Calculated properties

When Cu3TaSe2S2 (Cmm2) is calculated with DFT (LDA) (remark: doubtful: it includes the strain energy of another functional's geometry), the energy of mixing from Cu3TaS4 and Cu3TaSe4 in the P-43m structure is -4.367 meV/atom.